Formula & Case & Theory & Remark & Mo 3d5/2 BE (vs. E_F, one-point calibration to experiment) [eV] & ΔBE(Mo 3d5/2) vs. the substrate peak [eV] \\
\hline
O(2×1)/Mo(110) with threefold-hollow adsorption at θ_O = 0.5 & surface Mo atom (bonded to 2 O and 10 Mo, and to F of the adsorbate; 1.1 Å below the adsorbate-free surface's top heavy atom) beside intact adsorbed HfF4, areal coverage of 0.89 per square nanometer & RPBE ΔSCF on r²SCAN+rVV10 geometries & its lab check passed, but had no case like this & 228.27 & 0.37 \\